At the r2SCAN+rVV10 level, a surface Si atom (bonded to 3 Si, and to N of the adsorbate; 0.2 Å below the adsorbate-free surface's top heavy atom) beside the adsorbed product of the step HfCp(NMe2)3 → Hf(C5H5)(NMe2)2* + NMe2* on bare Si(100) p(2×2) surface with tilted dimers (adsorbate coverage of 0.85 per nm²) (remark: the product may have lower forms) shows a length of the shortest silicon–silicon bond of 2.36 angstrom, a largest bonded Si–Si distance of 2.40 angstrom and a d(Si–N_ads) of 1.75 angstrom.